First-principles data

crystal & space group & system & functional & result \\
\hline
NiAl$_{3}$ & C2/m & - & PBE & density of states N(E) averaged over approximately E$_{F}$ ± 0.2 eV 0.466 states/eV per atom; avg. Fermi velocity v$_{F}$ 6.576 10⁵ m/s \\
ordered AlP$_{0.5}$As$_{0.5}$ & Pmn2$_{1}$ & As$_{P}^{0}$, periodic cell with 32 atoms & PBEsol+D3(BJ) & calculated largest gap near E$_{F}$ 1.211 eV; calculated energy gap between occupied and unoccupied states 1.211 eV \\